When the point defect Cl_Te (site 2 of 7) in ordered WS₀.₂₅Te₁.₇₅ (Cm, no. 8) (1/14 substitution) is calculated with MACE-MPA-0 (machine-learned potential) (remark: doubtful: it includes the strain energy of another functional's geometry), the substitution energy is -0.26 eV.

We ran hybrid DFT (HSE06) on the point defect Pt_Ge in stannite-type Cu₂ZnGeTe₄ (1/4 substitution) (remark: doubtful) and found that its substitution energy is 1.04 eV.

We ran DFT (r2SCAN) on Pb substituting for Mg in bridgmanite (MgSiO3) (Pnma) (1 in 8) and found that its substitution energy is 7.13 eV.

When the point defect Ti_W in CrWN₂ (chromium tungsten nitride) (Cm, no. 8) (1/8 substitution) is calculated with hybrid DFT (HSE06) (remark: doubtful: it includes the strain energy of another functional's geometry), the substitution energy is -4.13 eV.

When the point defect Zn_Ag in Cr₂AgS₄ (chromium silver sulfide) (I4₁/amd, no. 141) (1/4 substitution) is calculated with rMS-RPBEl (remark: doubtful: it includes the strain energy of another functional's geometry), the substitution energy is -1.61 eV.

We ran MACE-MPA-0 (machine-learned potential) on Bi substituting for Cd in CdZn4O5 (I-4m2) (1 in 5) and found that its substitution energy is 0.86 eV.

We ran DFT (r2SCAN) on Mn substituting for Co (site 1 of 2) in Ti6Co7Al16 (Fm-3m) (1 in 7) (remark: doubtful) and found that its substitution energy is 1.30 eV.

We ran hybrid DFT (HSE06) on the point defect Cd_Sr (8-fold site) in SrHfO₃ (strontium hafnium oxide) (Cmcm, no. 63) (1/8 substitution) (remark: doubtful: the cell's symmetry or starting geometry may have kept it from a lower structure) and found that its substitution energy is 4.97 eV.